DFT results

| compound | symmetry | case | functional | remark | calculated band gap [eV] |
|---|---|---|---|---|---|
| tetragonal AgCuInGaTe4 | I-4 | - | GGA-PBEsol | doubtful: the gap is so narrow that the bands may be crossed or inverted | 0.1 |
| Mg2AuCu | P4/mmm | - | HSE | - | 0.0 |
| rhombohedral Mg7S2Se3Te2 | R3m | +2% biaxial strain in the (0001) plane | HSE | - | 2.3 |
| orthorhombic Pd3HgO6 | Cmmm | - | LDA | - | 0.0 |
| orthorhombic Ta2AsP | Pmc2_1 | - | HISS | - | 0.0 |
| Ca2Al2S5 | Ima2 | - | GGA-PBEsol | - | 1.4 |
| ScNb2Mn3 | P4/mmm | - | PBEsol+DMFT | - | 0.0 |
| Fr2MgH4 | I4/mmm | - | HSE | - | 3.7 |